First-principles data

Task: estimate the SevenNet-0+D3(BJ) (machine-learned potential) result for CdI2-type NiO₂ (-0.8% uniaxial strain parallel to [11̄00]).
Answer: energy relative to the unstrained structure 0.360 meV atom⁻¹ and tension-positive uniaxial stress -1.717 GPa